Calculations on UGeTe (space group I4/mmm) with MACE-MPA-0 (machine-learned potential) yield a ΔH$_f$ of -0.51 eV atom⁻¹.

With hybrid DFT (HSE06), we obtain for Pb at the Sb position (PbSb) in La1 Ni1 Sb1 (space group P6$_3$/mmc) (1 out of 8) a near-Fermi-level density of states (DOS, window half-width ≈ 0.4 eV) of 0.238 states/eV per atom.

Calculations on As at the Cd position (AsCd) in NaCl-type cadmium(II) selenide (1 out of 16) with DFT (r2SCAN) yield a near-Fermi-level density of states (DOS, window half-width ≈ 0.4 eV) of 0.099 states/eV per atom.

Calculations on neutral O in an interstitial position (O$_\text{i}$) in Pd5 Sn7 (space group I4mm) (36-atom supercell) with HLE17 yield a near-Fermi-level density of states (DOS, window half-width ≈ 0.4 eV) of 0.371 states/eV per atom.

With HLE17, we obtain for Ag1 Co1 H6 K2 (space group P-3m1) an average electron effective mass of 0.97 mₑ.

With MACE-MPA-0 (machine-learned potential), we obtain for Zr3GaN (space group Cmcm) (remark: without LO-TO splitting) a maximum zone-center phonon frequency (no LO-TO splitting) of 431 cm^-1.

Calculations on In at the Si position (InSi) (site 3 of 4) in C3 Hf1 Si2 (space group P3m1) (1 out of 16) with DFT (r2SCAN) yield a substitution energy of 3.33 eV.

With DFT (r2SCAN), we obtain for Ca5 Nb1 O6 (space group C2/m) a near-Fermi-level density of states (DOS, window half-width ≈ 0.4 eV) of 0.509 states/eV per atom.